Calculated properties

We ran TPSS on cubic Zn₅Au [F4̄3m] (remark: doubtful: it includes the strain energy of another functional's geometry) and found that its energy difference ΔE with respect to the Cmmm phase is 63.76 meV atom⁻¹.

We ran r2SCANh on AsCl5 [C2/m] (at 1.5 GPa) and found that its calculated smallest direct gap is 2.276 eV.

We ran MACE-MPA-0 (machine-learned potential) on tetragonal SnPt₆Ta [P4/mmm] and found that its E_form is -0.55 eV per atom.

When tetragonal Ni₂ScSi₃ [I4/mmm] is calculated with MS1, the calculated energy band gap is 0.00 eV.

When monoclinic HfSn₃SSe₇ [Cm] (-0.5% uniaxial strain along [010]) is calculated with GW (G0W0 from r2SCAN), the calculated smallest direct gap is 1.110 eV.

We ran LDA on trigonal Hf₂NaN₃ [P3̄m1] and found that its E_form is -1.75 eV per atom.

When triclinic C₁₂H₁₂Cl₄AgN₂ [P1̄] is calculated with r2SCAN (remark: doubtful: it includes the strain energy of another functional's geometry), the E_form is -0.22 eV per atom.

We ran HSE06 on cubic AlMoNb₂ [Fm3̄m] and found that its calculated energy band gap is 0.00 eV.

When tetragonal AgNaC₂ [P4₂/mmc] is calculated with TASK, the effective mass of electrons is 0.30 m₀.

When tetragonal Ni₁₂CoFe₃ [P4/mmm] is calculated with r2SCAN, the transverse elastic wave velocity in the polycrystal is 3.412 km/s and the Debye temperature from elastic constants is 512.6 K.

We ran MACE-MPA-0 (machine-learned potential) on Pt2Si [P-62m] (+4.5% shear strain between [1-100] and [11-20]) and found that its E_strain is 0.234 meV atom⁻¹ and its tangential stress is 0.289 GPa.

We ran PET-OMat-S (machine-learned potential) on orthorhombic AlGa₅N₆ [Pmm2] and found that its modulus of rigidity (Hill average) is 109.5 GPa, its polycrystalline Young's modulus (Hill) is 270.5 GPa, its ν (Hill average) is 0.235, its Vickers hardness predicted by an empirical model is 16.53 GPa, its longitudinal sound speed in the polycrystalline material is 7.584 km/s and its transverse elastic wave velocity in the polycrystal is 4.462 km/s.

When tetragonal ordered CdS₀.₄Se₀.₂Te₀.₄ [I4mm] is calculated with LDA, the near-Fermi-level density of states (DOS, window half-width ≈ 0.2 eV) is 0.155 states/eV per atom.

We ran B3LYP on rhombohedral TaCu₃S₃Te [R3m] (+2% uniaxial strain along [1-100]) and found that its calculated energy band gap is 2.90 eV.

We ran rVV10 on triclinic C₄H₈N₂O₂Se [P1̄] (-0.5% biaxial strain in the (010) plane) (remark: doubtful) and found that its effective mass of electrons is 3.58 m₀.

We ran PBEsol on CdZnGeSe4 [I-4] (-1.5% biaxial strain in the (001) plane) (remark: doubtful) and found that its directionally averaged hole effective mass (harmonic mean) is 0.237 m₀.